Computed values

Q: What does r2SCAN shifted to the HSE06 gap give for MgBa$_2$SeO$_6$ (Fm$\bar{3}$m)?
A: The long-wavelength limit of the optical refractive index n$_∞$ is 1.97, the electronic contribution to the dielectric constant is 3.87, the refractive index n (λ = 589 nm) is 2.01, the direct-transition absorption onset at α = 1 × 10⁴ cm⁻¹ is 3.14 eV, the computed absorption onset relative to the band gap is 0.49 eV and the direct-transition absorption onset at α = 10 × 10⁴ cm⁻¹ is 5.06 eV.

Task: estimate the r2SCAN shifted to the HSE06 gap result for Mg2InIrO6 (R3).
Answer: long-wavelength limit of the optical refractive index n$_∞$ 2.58, electronic contribution to the dielectric constant 6.63, refractive index n (λ = 589 nm) 1.73, long-wavelength Δn 0.238, Δn at 589 nm 1.308 and direct-transition absorption onset at α = 1 × 10⁴ cm⁻¹ 1.55 eV

Task: estimate the r2SCAN shifted to the HSE06 gap + spin-orbit coupling result for Pb$_2$IF$_3$ (Cmcm).
Answer: long-wavelength limit of the optical refractive index n$_∞$ 2.06, electronic contribution to the dielectric constant 4.26, refractive index n (λ = 589 nm) 2.17, long-wavelength Δn 0.094, Δn at 589 nm 0.135 and Abbe no. 12

Task: estimate the r2SCAN+U shifted to the HSE06 gap result for AlFe$_2$Ba$_2$F$_{11}$ (P3$_2$).
Answer: long-wavelength limit of the optical refractive index n$_∞$ 1.52, electronic contribution to the dielectric constant 2.32, refractive index n (λ = 589 nm) 1.53, long-wavelength Δn 0.007, Δn at 589 nm 0.007 and Abbe no. 79

Q: What does r2SCAN shifted to the HSE06 gap give for Ca3WO6 (P21/c)?
A: The long-wavelength limit of the optical refractive index n$_∞$ is 2.02, the electronic contribution to the dielectric constant is 4.07, the refractive index n (λ = 589 nm) is 2.07, the long-wavelength Δn is 0.029, the Δn at 589 nm is 0.032 and the Abbe no. is 27.

Q: What does r2SCAN shifted to the HSE06 gap give for Ta$_3$PuTl$_2$O$_{12}$ (R$\bar{3}$m)?
A: The long-wavelength limit of the optical refractive index n$_∞$ is 2.25, the electronic contribution to the dielectric constant is 5.05, the refractive index n (λ = 589 nm) is 2.40, the long-wavelength Δn is 0.028, the Δn at 589 nm is 0.056 and the direct-transition absorption onset at α = 1 × 10⁴ cm⁻¹ is 2.80 eV.

Task: estimate the r2SCAN+rVV10 shifted to the HSE06 gap result for K3Ag3As2 (R-3m).
Answer: long-wavelength limit of the optical refractive index n$_∞$ 2.82, electronic contribution to the dielectric constant 7.93, refractive index n (λ = 589 nm) 3.53, long-wavelength Δn 0.098, Δn at 589 nm 0.411 and direct-transition absorption onset at α = 1 × 10⁴ cm⁻¹ 1.65 eV

Task: estimate the r2SCAN+rVV10 shifted to the HSE06 gap result for NH$_4$H$_2$PO$_2$ (Cmme).
Answer: long-wavelength limit of the optical refractive index n$_∞$ 1.61, electronic contribution to the dielectric constant 2.60, refractive index n (λ = 589 nm) 1.63, long-wavelength Δn 0.021, Δn at 589 nm 0.020 and Abbe no. 60

Task: estimate the r2SCAN shifted to the HSE06 gap result for PtSrF$_6$ (R$\bar{3}$).
Answer: long-wavelength limit of the optical refractive index n$_∞$ 1.57, electronic contribution to the dielectric constant 2.47, refractive index n (λ = 589 nm) 1.59, long-wavelength Δn 0.019, Δn at 589 nm 0.020 and Abbe no. 52

Task: estimate the r2SCAN+rVV10 shifted to the HSE06 gap result for (C$_{12}$H$_{14}$N$_2$)Cl$_2$ (P$\bar{1}$).
Answer: long-wavelength limit of the optical refractive index n$_∞$ 1.82, electronic contribution to the dielectric constant 3.32, refractive index n (λ = 589 nm) 1.89, long-wavelength Δn 0.425, Δn at 589 nm 0.504 and Abbe no. 14

Task: estimate the r2SCAN shifted to the HSE06 gap + spin-orbit coupling result for TaTl$_3$Se$_3$S (R3m).
Answer: long-wavelength limit of the optical refractive index n$_∞$ 2.78, electronic contribution to the dielectric constant 7.70, refractive index n (λ = 589 nm) 3.14, long-wavelength Δn 0.021, Δn at 589 nm 0.037 and direct-transition absorption onset at α = 1 × 10⁴ cm⁻¹ 2.48 eV

Q: What does r2SCAN shifted to the HSE06 gap give for Cu$_2$EuKF$_8$ (I422)?
A: The long-wavelength limit of the optical refractive index n$_∞$ is 1.54, the electronic contribution to the dielectric constant is 2.36, the refractive index n (λ = 589 nm) is 1.56, the long-wavelength Δn is 0.037, the Δn at 589 nm is 0.045 and the Abbe no. is 27.